{"compound": "amorphous InGaZnO4 of low density (5.24 g/cm³)", "system": "Ga atom (bonded to 4 O at 1.82 to 1.89 Å) (the lower in coupling of 2 such), defect-free, quenched sample 4", "method": "r2SCAN meta-GGA", "remark": "such values missed their lab check; a learned potential made the glass", "quadrupole coupling C_Q of ⁷¹Ga [MHz]": 12.5, "field-gradient asymmetry η": 0.57}